Simulation summary

Compound; System; Method; Remark; Result
amorphous In-Ga-Zn oxide (In:Ga:Zn = 2:1:2); H on metal at interstitial H (charge -1); r2SCAN meta-GGA; "such values missed their lab check, which had only other elements; a learned potential made the glass; some sites aren't minima in HSE06; some sites include a lasting rearrangement of the glass; most sites probably have a lower form"; "²H quadrupole coupling e²qQ/h (C_Q), average magnitude over 28 sites 0.057 MHz; minimum magnitude of the ²H quadrupolar coupling constant C_Q over 28 sites 0.036 MHz; ²H C_Q magnitude (max. of 28 sites) 0.085 MHz; standard deviation (1σ) of the magnitude of the ²H quadrupolar coupling constant C_Q over 28 sites 0.015 MHz; magnitude of the ²H quadrupole coupling constant C_Q (e²qQ/h), mean of 3 sites bonded to 2 Ga 0.068 MHz; magnitude of the ²H quadrupole coupling constant C_Q (e²qQ/h), mean of 5 sites bonded to 2 In 0.046 MHz"
amorphous 1:1:4 indium-gallium-zinc oxide; H on metal at an O vacancy holding one H (charge +1); r2SCAN meta-GGA; "such values missed their lab check, which had only other elements; a learned potential made the glass; some sites include a lasting rearrangement of the glass"; "²H quadrupole coupling e²qQ/h (C_Q), average magnitude over 18 sites 0.052 MHz; minimum magnitude of the ²H quadrupolar coupling constant C_Q over 18 sites 0.035 MHz; ²H C_Q magnitude (max. of 18 sites) 0.096 MHz; standard deviation (1σ) of the magnitude of the ²H quadrupolar coupling constant C_Q over 18 sites 0.016 MHz; ⟨abs(C_Q)⟩ of ²H over 6 sites bonded to 1 Ga and 1 Zn 0.063 MHz; magnitude of the ²H quadrupole coupling constant C_Q (e²qQ/h), mean of 3 sites bonded to 2 Zn 0.047 MHz"
amorphous 3:1:2 indium-gallium-zinc oxide; "hydroxyl's H at interstitial H (charge -1; with two electrons trapped on metals)"; LAK on r2SCAN geometries; "such values missed their lab check, which had only other elements; a learned potential made the glass; most sites may ionize in a larger cell; some sites aren't minima in HSE06; some sites include a lasting rearrangement of the glass; most sites are probably less stable than at charge +1"; "²H quadrupole coupling e²qQ/h (C_Q), average magnitude over 28 sites 0.249 MHz; minimum magnitude of the ²H quadrupolar coupling constant C_Q over 28 sites 0.111 MHz; ²H C_Q magnitude (max. of 28 sites) 0.300 MHz; standard deviation (1σ) of the magnitude of the ²H quadrupolar coupling constant C_Q over 28 sites 0.044 MHz; ²H quadrupole coupling e²qQ/h (C_Q), average magnitude over the 8 sites with the H-bearing O bonded to 2 In and 1 Zn 0.266 MHz; ²H quadrupole coupling e²qQ/h (C_Q), average magnitude over the 5 sites with the H-bearing O bonded to 1 In and 1 Ga 0.269 MHz"
a-In-Ga-O (cation ratio In:Ga = 1:1); H on metal at interstitial H (charge -1); r2SCAN meta-GGA; "such values missed their lab check, which had only other elements; a learned potential made the glass; some sites include a lasting rearrangement of the glass; most sites probably have a lower form"; "magnitude of the ²H quadrupole coupling constant C_Q (e²qQ/h), mean of 7 sites bonded to 2 In 0.059 MHz; ⟨abs(C_Q)⟩ of ²H over 14 sites bonded to 1 In and 1 Ga 0.080 MHz"
amorphous Ga-Zn oxide (Ga:Zn = 5:1); H on metal at an O vacancy holding two H (charge 0); HSE06 on r2SCAN geometries; "such values missed their lab check, which had only other elements; a learned potential made the glass; some sites include a lasting rearrangement of the glass"; ⟨abs(C_Q)⟩ of ²H over 4 sites bonded to 1 Ga and 1 Zn 0.078 MHz
amorphous 4:1:1 indium-gallium-zinc oxide; hydroxyl's H at interstitial H (charge +1); r2SCAN meta-GGA; "such values missed their lab check, which had only other elements; a learned potential made the glass; some sites aren't minima in HSE06; some sites include a lasting rearrangement of the glass"; "²H quadrupole coupling e²qQ/h (C_Q), average magnitude over 30 sites 0.232 MHz; minimum magnitude of the ²H quadrupolar coupling constant C_Q over 30 sites 0.138 MHz; ²H C_Q magnitude (max. of 30 sites) 0.309 MHz; standard deviation (1σ) of the magnitude of the ²H quadrupolar coupling constant C_Q over 30 sites 0.047 MHz; site-averaged ²H quadrupolar coupling magnitude abs(C_Q) over 4 sites with the host O bonded to 2 In 0.228 MHz; ²H quadrupole coupling e²qQ/h (C_Q), average magnitude over the 4 sites with the H-bearing O bonded to 2 In and 1 Ga 0.235 MHz"
a-Ga-Zn-O (cation ratio Ga:Zn = 2:1); H on metal at interstitial H (charge -1); HSE06 on r2SCAN geometries; "such values missed their lab check, which had only other elements; a learned potential made the glass; some sites include a lasting rearrangement of the glass; most sites probably have a lower form"; "²H quadrupole coupling e²qQ/h (C_Q), average magnitude over 32 sites 0.071 MHz; minimum magnitude of the ²H quadrupolar coupling constant C_Q over 32 sites 0.043 MHz; ²H C_Q magnitude (max. of 32 sites) 0.091 MHz; standard deviation (1σ) of the magnitude of the ²H quadrupolar coupling constant C_Q over 32 sites 0.012 MHz; magnitude of the ²H quadrupole coupling constant C_Q (e²qQ/h), mean of 10 sites bonded to 1 Ga 0.075 MHz; magnitude of the ²H quadrupole coupling constant C_Q (e²qQ/h), mean of 5 sites bonded to 2 Ga 0.076 MHz"
amorphous 1:1:2 indium-gallium-zinc oxide; "H on metal at an O vacancy holding one H (charge -1; with two electrons trapped on metals)"; HSE06 on r2SCAN geometries; "such values missed their lab check, which had only other elements; a learned potential made the glass; most sites may ionize in a larger cell; some sites include a lasting rearrangement of the glass; most sites are probably less stable than at charge +1"; magnitude of the ²H quadrupole coupling constant C_Q (e²qQ/h), mean of 7 sites bonded to 2 Zn 0.054 MHz
amorphous 1:2:1 indium-gallium-zinc oxide; hydroxyl's H at interstitial H (charge +1); r2SCAN meta-GGA; "such values missed their lab check, which had only other elements; a learned potential made the glass; some sites include a lasting rearrangement of the glass"; "²H quadrupole coupling e²qQ/h (C_Q), average magnitude over 32 sites 0.244 MHz; minimum magnitude of the ²H quadrupolar coupling constant C_Q over 32 sites 0.159 MHz; ²H C_Q magnitude (max. of 32 sites) 0.310 MHz; standard deviation (1σ) of the magnitude of the ²H quadrupolar coupling constant C_Q over 32 sites 0.042 MHz; site-averaged ²H quadrupolar coupling magnitude abs(C_Q) over 8 sites with the host O bonded to 2 Ga 0.245 MHz; ²H quadrupole coupling e²qQ/h (C_Q), average magnitude over the 5 sites with the H-bearing O bonded to 1 Ga and 1 Zn 0.241 MHz"
In₂O₃ in the amorphous phase; hydroxyl's H at an O vacancy holding two H (charge +2); r2SCAN meta-GGA; "such values missed their lab check, which had only other elements; a learned potential made the glass"; "²H quadrupole coupling e²qQ/h (C_Q), average magnitude over 7 sites 0.259 MHz; minimum magnitude of the ²H quadrupolar coupling constant C_Q over 7 sites 0.221 MHz; ²H C_Q magnitude (max. of 7 sites) 0.288 MHz; standard deviation (1σ) of the magnitude of the ²H quadrupolar coupling constant C_Q over 7 sites 0.025 MHz"
amorphous In-Zn oxide (In:Zn = 5:1); H on metal at an O vacancy holding one H (charge +1); r2SCAN meta-GGA; "such values missed their lab check, which had only other elements; a learned potential made the glass; some sites include a lasting rearrangement of the glass"; "²H quadrupole coupling e²qQ/h (C_Q), average magnitude over 21 sites 0.046 MHz; minimum magnitude of the ²H quadrupolar coupling constant C_Q over 21 sites 0.014 MHz; ²H C_Q magnitude (max. of 21 sites) 0.078 MHz; standard deviation (1σ) of the magnitude of the ²H quadrupolar coupling constant C_Q over 21 sites 0.014 MHz; magnitude of the ²H quadrupole coupling constant C_Q (e²qQ/h), mean of 10 sites bonded to 2 In 0.048 MHz; magnitude of the ²H quadrupole coupling constant C_Q (e²qQ/h), mean of 4 sites bonded to 3 In 0.043 MHz"
amorphous 10:1:1 indium-gallium-zinc oxide; H on metal at interstitial H (charge -1); HSE06 on r2SCAN geometries; "such values missed their lab check, which had only other elements; a learned potential made the glass; some sites aren't minima in HSE06; some sites include a lasting rearrangement of the glass; most sites probably have a lower form"; "²H quadrupole coupling e²qQ/h (C_Q), average magnitude over 28 sites 0.051 MHz; minimum magnitude of the ²H quadrupolar coupling constant C_Q over 28 sites 0.022 MHz; ²H C_Q magnitude (max. of 28 sites) 0.098 MHz; standard deviation (1σ) of the magnitude of the ²H quadrupolar coupling constant C_Q over 28 sites 0.018 MHz; magnitude of the ²H quadrupole coupling constant C_Q (e²qQ/h), mean of 5 sites bonded to 1 In 0.052 MHz; magnitude of the ²H quadrupole coupling constant C_Q (e²qQ/h), mean of 16 sites bonded to 2 In 0.052 MHz"